## 4H-silicon carbide, B-B pair (B_C–B_C), 4H polytype, charge +1, spin 1/2, on the quasi-cubic site of C and the quasi-cubic site of C, about C1 symmetry, nucleus: C with 4 Si at 1.88 to 1.90 Å, 2.97 Å from the atom with the most spin
DD-PBE0 on HSE06 geometries results
remark: probably depends on the cell's size
isotropic ¹³C hyperfine coupling a: 16.8 MHz
axial ¹³C hyperfine coupling b (A∥ = a + 2b): 11.9 MHz
net spin on the atom (in its Voronoi cell): 0.113 electrons